First-principles data

Crystal	Space group	System	Method	Surface energy [J/m²]
SnPb$_{2}$S$_{3}$ (010) surface	Pmmn	6.2 Å film	HSE06	0.41
CrErO$_{4}$ (001) surface	I4$_{1}$/a	5.6 Å film	MACE-MPA-0 (machine-learned potential)	0.67
ordered Hg$_{0.4}$Zn$_{0.6}$Se$_{0.8}$Te$_{0.2}$ (010) surface	R3m	4.2 Å film	PBEsol	0.22
Mg4In3Ga	P4/mmm	(110) surface, 6.8 Å film	PET-OMAD-S (machine-learned potential)	0.62
TiNaCs$_{2}$F$_{6}$ (110) surface	Fm-3m	6.2 Å film	PBEsol	0.34
SnNi$_{2}$Y$_{2}$ (010) surface	Immm	5.6 Å film	r²SCAN	1.27
FeTlBr$_{3}$ (001) surface	Pnma	15.1 Å film	PBEsol	0.12
ordered Sn$_{0.8}$Ge$_{0.2}$Te (110) surface	I4	13.9 Å film	PET-OMAD-S (machine-learned potential)	0.33